DFT results

Compound & Symmetry & Case & Method & Remark & Al 2p binding energy shift with respect to the pristine bulk [eV] \\
\hline
wurtzite AlN & P6₃mc & (Hᵢ–Nᵢ) defect complex, charge -2, atom: Al with 1 H at 1.76 Å and 4 N at 1.79 to 1.98 Å, 1.8 Å from the defect & PBEsol ΔSCF on r2SCAN geometries & such values missed their lab check, which had only other elements & -1.69 \\